First-principles data

| Crystal | Space group | Case | Functional | Remark | Result | expt. |
|---|---|---|---|---|---|---|
| rhombohedral antimony(III) selenide | - | atomically thin sheet, 1L | HSE06+D3(BJ) | - | computed band gap Eg 1.04 eV | bulk Sb2Se3 (orthorhombic, Pnma): band gap 1.2 eV |
| Co2NbSb2Sc | R3m, No. 160 | - | PET-OMat-S (machine-learned potential) | - | bulk modulus K 136 GPa | - |
| ordered Mg0.125Zn0.875O | P3m1, No. 156 | neutral O-site vacancy (site 7 of 8), 48-atom host supercell | HSE06 hybrid DFT | - | computed largest Eg near the Fermi energy 2.267 eV; computed HOMO-LUMO gap 2.267 eV | - |
| GeHfN8Si4 | P1, No. 1 | - | GLLB-SC | - | electron effective mass m* 0.51 m_e | - |
| ordered In0.75Ga0.25Se0.75S0.25 | Cm, No. 8 | atomically thin sheet, 1L | DFT-LDA | doubtful: it includes the strain energy of another functional's geometry | heat of formation -0.48 eV/atom | - |
| BiSbTe3 | P21/m, No. 11 | atomically thin sheet, 2L | HSE06@PBE | - | IP 4.85 eV | - |
| GeHfO8TiZr | I-4, No. 82 | - | DFT-LDA | - | heat of formation -3.26 eV/atom | - |
| GeCSi10 | Cm | - | DFT-LDA | - | volume 18.0 Å3/atom | - |
| ordered Cd0.5Zn0.5S | P3m1, No. 156 | neutral S-site vacancy (next to 3 Cd and 1 Zn), 36-atom supercell, elemental reference states | DFT (PBEsol) | - | energy of formation 1.96 eV | - |
| InLiMn2Te4 | I-42m, No. 121 | neutral In-on-Mn antisite, 32-atom supercell, elemental reference states | PET-OMat-S (machine-learned potential) | - | energy of formation -0.40 eV | - |
| TlI | Cmcm | sheet, 2 layers | DFT-LDA | - | IP 5.38 eV | TlI (Cmcm): ionisation energy 5.6 eV (p-type) |
| CdO3Sn2 | C2/m, No. 12 | (100) surface, film thickness 9.1 Å | DFT (PBE) | - | nearest-neighbor distance averaged over all atoms 2.156 angstrom; distance between the top and bottom atomic planes of the slab 7.588 angstrom; minimum nearest-neighbour distance 2.074 angstrom | - |
| BN | P-6m2 | sheet, 1 layer | DFT (PBEsol) | - | electron affinity χ 1.28 eV | BN (cubic, F-43m): electron affinity -0.3 eV |
| bcc tungsten | - | - | DFT (PBE) | - | density of states N(E) averaged over approximately EF ± 0.2 eV 0.449 states/eV per atom; average Fermi velocity 7.851 10⁵ m/s | - |
| ordered In0.25Ga0.75Se | P3m1, No. 156 | Bi substitutional on Se (site 3 of 4), substituted fraction x = 1/16 | r2SCAN+D3(BJ) | doubtful: the moment doesn't fit the electron count, so bands are partly filled on this k-mesh | computed largest Eg near the Fermi energy 0.490 eV; computed HOMO-LUMO gap 0.000 eV | - |
| Pt4Ni4Ge3Si5 | Pm | Co substituting for Ni (next to 4 Pt and 6 Si), 1 in 8 | MACE-MPA-0 (machine-learned potential) | - | substitutional energy -0.12 eV | - |
| In6S3Se2Te | Cm, No. 8 | - | PBE+D3(BJ) | - | lattice parameter a 6.945 angstrom; lattice constant b 12.03 angstrom; length of lattice vector c 8.590 angstrom; density ρ 5.143 g/cc; nearest-neighbor distance averaged over all atoms 2.617 angstrom; lattice parameter β (conventional cell) 105.5 degrees | - |
| AlMo6Si | Pm-3, No. 200 | neutral Mo-on-Al antisite, 32-atom host supercell | WC | - | density of states N(E) averaged over approximately EF ± 0.4 eV 0.581 states/eV per atom | - |
| Pd | Fm-3m | neutral Pd vacancy, 27-atom cell | r2SCAN meta-GGA | doubtful | density of states N(E) averaged over approximately EF ± 0.4 eV 1.486 states/eV per atom | - |
| Sn4GeSeTe4 | R3m | (11-20) surface, 4.3 Å film | r2SCAN meta-GGA | - | nearest-neighbor distance averaged over all atoms 2.837 angstrom; distance between the top and bottom atomic planes of the slab 2.111 angstrom; minimum nearest-neighbour distance 2.555 angstrom | - |
| Ge5N8Zr | R-3m, No. 166 | neutral N interstitial, 28-atom supercell, elemental reference states | DFT-LDA | - | energy of formation 2.17 eV | - |
| NbO5Ta | Pmn21, No. 31 | N substitutional on O (next to 2 Ta), x_N = 10% | PW91 | - | total spin magnetic moment of the cell 1 Bohr magnetons; max. atomic spin moment ms 0.322 Bohr magnetons | - |
| YCl3 | P63/m | - | B3LYP | - | computed band gap Eg 5.66 eV | - |
| GeO4Ti | Imm2, No. 44 | (100) surface, film thickness 3.7 Å | DFT (PBEsol) | - | electron affinity χ 4.33 eV | - |
| Al6NP5 | P31m, No. 157 | - | PET-MAD-S 1.6 (machine-learned potential) | - | bulk modulus K 96 GPa | - |
| ordered Sc0.6In0.4N | C2/m, No. 12 | - | DFT-LDA | - | computed largest Eg near the Fermi energy 1.099 eV; computed HOMO-LUMO gap 1.099 eV | - |
| Zn2SSe | I-42m | P substituting for S (site 2 of 2), 12.5% P | DFT (PBEsol) | - | lattice parameter a 5.462 angstrom; length of lattice vector c 22.22 angstrom; average bond length at the dopant site (4 nearest neighbors) 2.305 angstrom; lattice volume change on a per-atom basis 0.057 % | - |
| Ba2O6SnTi | Fm-3m, No. 225 | - | SevenNet-0+D3(BJ) (machine-learned potential) | - | heat of formation -2.80 eV/atom | - |
| KLi3Nb4O12 | R3 | - | DFT (PBEsol) | doubtful | electron effective mass m* 1.69 m_e | - |
| chalcopyrite lithium gallium telluride | - | Ge substitutional on Ga, substituted fraction x = 1/10 | SevenNet-0 (machine-learned potential) | - | substitutional energy 0.79 eV | - |
| AgSb3Ta2 | P-4m2, No. 115 | Hg substitutional on Ag, substituted fraction x = 1/4 | r2SCAN meta-GGA | doubtful: it includes the strain energy of another functional's geometry | substitutional energy 0.12 eV | - |
| boron phosphide | I-4m2, No. 119 | neutral B-site vacancy, 32-atom supercell at +1.6% (001) epitaxial strain | DFT-LDA | doubtful | total spin magnetic moment of the cell 0.000 Bohr magnetons; max. atomic spin moment ms 0.000 Bohr magnetons | - |